First-principles data

Q: What does r2SCAN+rVV10 give for LaAgCsCl₅ [C2/c, no. 15]?
A: The splitting of the top two valence bands is 0.04 eV.

Q: What does DFT (r2SCAN) give for In₅AgZr₆ [Cmmm, no. 65]?
A: The n(Zr 4d) per atom summed over filled states is 3.1, the DOS-weighted average of E − EF over occupied Zr 4d states is -1.53 eV, the n(Ag 4d) per atom summed over filled states is 9.7, the DOS-weighted average of E − EF over occupied Ag 4d states is -5.06 eV, the n(In 5s) per atom summed over filled states is 1.1 and the DOS-weighted average of E − EF over occupied In 5s states is -6.12 eV.